- monoclinic Ag1 K1 O2 (C2/c): SevenNet-l3i5 (machine-learned potential) average volume per atom 20.9 Å^3/atom